1. Na2TlPS4(100) surface (I-42m), t_film = 14.1 Å: HSE06 computed band gap 3.33 eV
2. CaMgP(100) surface (I4/mmm), t_film = 4.1 Å: r2SCAN mean distance to the nearest neighbour 2.722 Å, distance between the film's outermost nuclei 3.283 Å, shortest distance between two atoms 2.673 Å
3. CaNi2O5 (Cmcm), Cu-on-Ni substitution (Cu_Ni), doped with 25% copper: HISS (remark: not the ground state; doubtful) net spin moment of the cell 7 μB
4. Ta2TiC3 (P-3m1), neutral Ti vacancy (V_Ti), 48-site supercell: PBEsol density of states within about 0.4 eV of the Fermi level 0.283 states/eV per atom
5. La3PtCu(010) surface (C2/m), t_film = 8.1 Å: PBEsol work function 3.00 eV
6. PbBrI (P-62m): AM05 volume 32.1 Å³/atom
7. ScCu2Si(001) surface (Cmcm), t_film = 12.6 Å: r2SCAN mean distance to the nearest neighbour 2.444 Å, distance between the film's outermost nuclei 11.79 Å, shortest distance between two atoms 2.264 Å
8. In5Ga2As7 (R3m), neutral As vacancy (V_As) (site 3 of 7), 42-atom supercell, elemental reference states: PBEsol (remark: doubtful: it relaxed to a cell whose proportions differ from the given one's by over 8%) formation energy 2.18 eV
9. MoCoGe4(110) surface (Pmc21), t_film = 9.5 Å: PET-OMat-S (machine-learned potential) surface energy 1.00 J/m2
10. Ni3In (P63/mmc), Fe-on-Ni substitution (Fe_Ni), site fraction 1/18: PBEsol substitution energy 0.24 eV
11. NbWS2Te2, Se-on-S substitution (Se_S) (next to 2 Nb and 1 W) in a sheet, site fraction 1/12: r2SCAN (remark: doubtful: the cells may differ in a second way, such as a distortion that only some of them made, so their differences needn't come from the stated change) work function 5.04 eV
12. ScNb2Al (P4/mmm), Zr-on-Sc substitution (Zr_Sc), site fraction 1/8: PBEsol substitution energy -0.08 eV
13. ordered GaAs0.5Sb0.5 (Cm), Zn-on-Ga substitution (Zn_Ga) (site 4 of 8), site fraction 1/24: r2SCAN substitution energy 0.44 eV
14. Hf2SnSSe5 (Cm), Bi-on-Se substitution (Bi_Se) (site 3 of 3), site fraction 1/30: HSE06+D3(BJ) (remark: doubtful: it includes the strain energy of another functional's geometry) substitution energy 2.50 eV
15. ordered BeSn0.5Ge0.5P2 (I-4), Pb-on-Ge substitution (Pb_Ge), site fraction 1/4: HSE06 lattice constant a 5.315 Å, lattice constant c 10.70 Å, mean distance from the doped site to its 4 nearest neighbours 2.550 Å, change in volume per atom 2.155 %
16. BaIn4Sb2(010) surface (C2/m), t_film = 7.6 Å: r2SCAN (remark: doubtful: it includes the strain energy of another functional's geometry) surface energy 0.36 J/m2
17. ordered GaSe0.5S0.5, Bi-on-Se substitution (Bi_Se) in a sheet, site fraction 1/8: LDA (remark: doubtful) work function 5.62 eV
18. Pd6Zn2B (Fm-3m), (111) surface, 18.3 Å film: HSE06 computed band gap 0.00 eV
19. CaNiSi2 (P63/mmc), (11-20) surface, 3.8 Å film: r2SCAN work function 3.90 eV
20. PdF5 (C2/c): LDA volume 10.6 Å³/atom
21. La2Zn6Ge3(10-10) surface (P-62m), t_film = 6.6 Å: MACE-MPA-0 (machine-learned potential) surface energy 0.90 J/m2
22. trigonal Se (P3121), Mn substituting for Se, 11.1% Mn: PBEsol+DMFT largest lasting moment of a d shell in the paramagnet 3.321 μB, largest instantaneous moment of a d shell 3.551 μB
23. VWSn (I4/mmm), Ta-on-vanadium substitution (Ta_V), site fraction 1/10: HSE06 density of states within about 0.4 eV of the Fermi level 0.562 states/eV per atom
24. ordered TaNiGe0.5Si0.5 (Pmc21), Ga-on-Si substitution (Ga_Si), site fraction 1/4: r2SCAN substitution energy 1.07 eV